DFT results

Crystal, Space group, System, Functional, Work function [eV]
hexagonal Sc3 Si3 V2, P6₃/mcm, (101̄2) face, r²SCAN, 3.78
fluorite-type AuIn₂, -, (111) face, r2SCAN+rVV10, 4.19
tetragonal Mg1 Pr2 Sb4, P4̄m2, (110) face, r2SCAN+rVV10, 4.40
CoNiGa2, P4/mmm, (110) surface, r²SCAN, 4.84
ScNi5, P6/mmm, (21-31) surface, r²SCAN, 4.36
cubic Laves phase TmIr₂, -, (331) face, r²SCAN, 3.73
monoclinic Al14 Ca13, C2/m, (100) face, r²SCAN, 3.41
D022 NbAl₃, -, (101) face, r²SCAN, 4.45
Ti8W2Ir, C2/m, (51-1) surface, r²SCAN, 4.44
tetragonal Hf4 N4 Zr1, I4/m, (001) face, r²SCAN, 2.58
CaAg2Au, I4/mmm, (105) surface, r²SCAN, 3.35
orthorhombic Au3 Ga2 Rb1, Pnma, (011) face, r²SCAN, 3.26
ScMg3, Pm-3m, (110) surface, r²SCAN, 3.65
orthorhombic Nb1 Si1, Cmcm, (112) face, r²SCAN, 4.14
monoclinic Ca2 Cu2 Mg1, C2/c, (201) face, r²SCAN, 2.96
monoclinic Ag1 Sn3 Sr3, C2/m, (101̄) face, r²SCAN, 2.94